Calculated properties

r2SCAN+rVV10 predicts that tricarbonyl(trimethylenemethane)ruthenium adsorbed on a full inhibitor layer of 1,3-dimethylimidazol-2-ylidene (bound by IMe + H* → C5H9N2*; 0.7 per nm²) on methylated a-SiO₂ (SiOCH model) with 2.8 Si-CH₃ and 1.4 OH per nm² (1.45 nm² surface unit cell) (remark: one patch of a glass that a learned potential made; the slab may have a lower form) has a shortest distance from the molecule's Ru to the surface's H of 2.79 angstrom, a Δz of the precursor's Ru from the undisturbed layer's top heavy atom, positive above it of 2.3 angstrom and a q_Bader of the adsorbed molecule of 0.03 e.